r2SCAN+rVV10//rev-vdW-DF2 gives CpAl(N(CH3)2)2 on Al/Ir-terminated IrAl(110) (remark: the same calculation in rev-vdW-DF2 missed its lab check) a formation energy (against Al(N(CH3)2)2Cp(g)) of -4.21 eV and a formation energy (against Al(s), CH4(g), NH3(g) and H2(g)) of 6.24 eV. r2SCAN meta-GGA gives Cl_i in amorphous InGaZnO4 generated with a cooling rate of 270 K/ps (at a site where it rests at charge -1 as a chloride ion, with Cl bonded to Zn at 2.36 Å, In at 2.70 Å, Fermi level at the conduction band minimum, against ½Cl2) (remark: a learned potential made the glass; not checked against measurements; one site in one model; includes a lasting rearrangement of the glass) a formation energy (charge -1) of -0.84 eV. r2SCAN+rVV10//rev-vdW-DF2 predicts that the CCH2CH2CH(O)CHCH2CH2CH ring adsorbed on Rh(211) (remark: the same calculation in rev-vdW-DF2 missed its lab check; the slab's lower magnetic state isn't used) has a formation energy (against H2O(g), CH4(g) and H2(g)) of 7.35 eV. r2SCAN+rVV10//rev-vdW-DF2 predicts that CHCHCCHCH adsorbate on the aluminum-terminated (001) face of θ-CuAl2 (remark: the same calculation in rev-vdW-DF2 missed its lab check) has a formation energy (against CH4(g) and H2(g)) of 5.87 eV. rev-vdW-DF2 gives C2* on Ir(111) (remark: this method missed its lab check) a formation energy (against CH4(g) and H2(g)) of 3.70 eV. r2SCAN meta-GGA gives an interstitial N2 molecule in amorphous In-Ga-Zn oxide (In:Ga:Zn = 2:1:2) (at a site beside a void where it rests at charge 0 as an N2 molecule, with N bonded to no metal, and N bonded to no metal, Fermi level at the conduction band minimum, against N2 gas) (remark: a learned potential made the glass; not checked against measurements; without dispersion; one site in one model) a formation energy (charge 0) of 0.11 eV. r2SCAN meta-GGA gives interstitial F in amorphous In-Ga-Zn oxide (In:Ga:Zn = 5:1:3) (at a site where it rests at charge -1 as a fluoride ion, with F bonded to In at 2.23 Å, In at 2.23 Å, Zn at 2.38 Å, Fermi level at the conduction band minimum, against ½F2) (remark: a learned potential made the glass; not checked against measurements; one site in one model) a formation energy (charge -1) of -2.86 eV. r2SCAN+rVV10//rev-vdW-DF2 gives CH2CH2OH* on Ru(0001) (remark: the same calculation in rev-vdW-DF2 missed its lab check) a formation energy (against CH4(g), H2O(g) and H2(g)) of 1.17 eV. rev-vdW-DF2 gives CH3C(CH2)NC* on Ni(111) (remark: this method missed its lab check) a formation energy (against CH4(g), NH3(g) and H2(g)) of 4.27 eV. r2SCAN meta-GGA gives a peroxide center from intrinsic hole trapping (q = +2) in amorphous indium-gallium-zinc oxide with a metal atom ratio of 2:1:3 (on atoms within a few Å of an O site at the top of the valence band, originally bonded to Ga at 1.98 Å, Zn at 2.02 Å, In at 2.22 Å, In at 2.30 Å, Fermi level at the conduction band minimum, against the perfect film) (remark: a learned potential made the glass; not checked against measurements, and a related check on crystals missed; one site in one model; the holes would rather be in the valence band) a formation energy (charge +2) of 3.04 eV. HSE06 (relaxed in HSE06) predicts that an interstitial O2 molecule in amorphous In-Ga oxide (In:Ga = 1:1) (at a site beside a void where it rests at charge 0 as a triplet O2 molecule, with O bonded to no metal, and O bonded to no metal, Fermi level at the conduction band minimum, against O2 gas) (remark: a learned potential made the glass; not checked against measurements, and a related check on crystals missed; without dispersion; one site in one model) has a formation energy (charge 0) of 1.26 eV and a formation energy (charge -1) of 0.68 eV. rev-vdW-DF2 gives CNH2 adsorbed on Co/Si-terminated CoSi(100) (remark: this method missed its lab check) a formation energy (against CH4(g), NH3(g) and H2(g)) of 1.61 eV. r2SCAN meta-GGA predicts that the fluorine-on-oxygen substitutional defect in amorphous indium-gallium-zinc oxide (In:Ga:Zn molar ratio of 2:1:1) (at an O site originally bonded to Zn at 1.91 Å, Zn at 1.95 Å, In at 2.18 Å, In at 2.28 Å, Fermi level at the conduction band minimum, against ½F2 and ½O2) (remark: a learned potential made the glass; not checked against measurements; one site in one model) has a formation energy (charge +1) of -1.08 eV. rev-vdW-DF2 predicts that adsorbed CH3C(C)CH3 on Al-terminated Al3Ti(110) (remark: this method missed its lab check) has a formation energy (against CH4(g) and H2(g)) of 3.36 eV. r2SCAN+rVV10//rev-vdW-DF2 predicts that adsorbed MoBr2 on Si-terminated Mo5Si3(110) (remark: the same calculation in rev-vdW-DF2 missed its lab check) has a formation energy (against Mo(s), HBr(g) and H2(g)) of -3.24 eV. rev-vdW-DF2 predicts that the cyclic surface species cyclo[C(C)CCHCHCH] on the mixed aluminum/scandium-terminated Al3Sc(111) face (remark: this method missed its lab check) has a formation energy (against CH4(g) and H2(g)) of 7.31 eV.